{"formula": "OH-terminated α-cristobalite SiO2(101) with 4.9 single Si-OH groups per nm²", "case": "band of the rock of CH3 bonded to Si (mixed with the bend of OH bonded to Si; the highest in wavenumber of 3 such; 4 modes per cell) at the reacting site after the step O-H* + SiMe3(NMe2) → O-SiMe3* + HNMe2, 1.6 nm² cell", "xc": "r2SCAN+rVV10", "remark": "the product may have lower forms", "proportion of the band due to the named motion [%]": 48}